First-principles data

According to GW (G0W0@PBE), PbTiO3 in Pm-3m (on the lattice of PbHfO3) has a theoretical min. direct gap of 2.677 eV. According to DFT (LDA), TeI₂ in P4₂/mnm, No. 136 has an atomic volume of 44.9 Å^3/atom. According to DFT (LDA), CsMgI₃ in P6₃/mmc, No. 194 (cell parameters taken from CsMnI₃) has a hole effective mass mh* harmonically averaged over directions of 0.933 m₀. At the DFT-PBE level, ordered InP₀.₅Sb₀.₅ in P4̄m2, No. 115 shows an atomic volume of 31.2 Å^3/atom.